DFT results

Formula  Symmetry  System  Functional  Lateral strain normal to both the tensile axis and [1$\bar{1}$0] at 15% elongation [%]  Lateral strain normal to both the tensile axis and [1$\bar{1}$0] at 16.2% elongation [%]  Lateral strain normal to both the tensile axis and [1$\bar{1}$0] at 16.9% elongation [%]
Si  Fd$\bar{3}$m  ordered alloy formed by replacing 1 out of every 32 Si atoms with B, electrically neutral I$\bar{4}$3m cell of Si$_{31}$B, tensile test along [111], fully relaxed apart from the imposed strain  DFT-r2SCAN  -1.7  -1.8  -1.8